First-principles data

compound & symmetry & system & method & remark & ¹⁷⁷Hf isotropic hyperfine parameter a$_{iso}$ [MHz] & ¹⁷⁷Hf dipolar HFC A$_{dip}$ (A∥ = A$_{iso}$ + 2A_dip) [MHz] \\
\hline
HfO2 & Pca21 & N on O's site next to N on O's site, charge -1, spin 1/2, on the O site with 3 Hf at a mean 2.10 Å and the O site with 4 Hf at a mean 2.18 Å, about C1 symmetry, nucleus: Hf with 6 O at 2.02 to 2.24 Å and 1 N at 2.17 Å, 2.17 Å from the atom with the most spin & HSE06 & this charge is never the stable one; the electron may be partly the host's own; the isotropic part lacks core polarization & -18.9 & -0.69 \\